Simulation summary

[HSE06] InGaZnO4 (indium gallium zinc oxide) (P2/m, no. 10), W–F defect pair (W_In–F_i), with its cations ordered, in its lowest form at each charge (remark: not checked against measurements): (+2/+1) defect level above the top of the valence band = 2.36 eV, pressure dependence of the (+2/+1) level above EV, d(ET − EV)/dP = -25 meV/GPa, pressure dependence of the (+2/+1) level depth below EC, d(EC − ET)/dP = 48 meV/GPa